Simulation summary

- O vacancy with 2 added H atoms near the monoclinic HfO2(001)/amorphous SiO2 interface, d = 1.5 Å from interface 1 into m-HfO2: HISS (remark: one site in one model; a metastable level in HSE06; the same calculation in HSE06 missed its lab check) ε(+2/+1) − E_VBM (monoclinic HfO2) 5.29 eV, ε(+1/0) − E_VBM (monoclinic HfO2) 3.48 eV